DFT results

Q: What does r2SCAN+rVV10 give for a cluster of 6 Al atoms on the clean rutile TiO$_2$(110) surface (lowest in energy among the heaped or upright isomers) (remark: depends on the slab's thickness)?
A: The shortest Al-Al distance in the cluster is 2.50 angstrom, the shortest distance to a surface O atom is 1.83 angstrom, the m$_s$ of the cluster (Hirshfeld, net) is 0.6 μB and the cluster–support adhesion energy, E$_{adh}$ (gas-phase cluster fixed in the adsorbed geometry as reference, positive for binding) is 12.22 eV.